{"compound": "C10H15N5O4", "space_group": "P21", "method": "r2SCAN+rVV10", "minimum H–O interatomic distance [Å]": 0.98, "minimum H–N interatomic distance [Å]": 1.02, "minimum C–H interatomic distance [Å]": 1.08, "minimum C–N interatomic distance [Å]": 1.32, "minimum C–O interatomic distance [Å]": 1.41}
{"compound": "AuAg3", "space_group": "No. 139", "method": "DFT-r2SCAN", "DOS at EF with SOC [per eV per atom]": 0.25}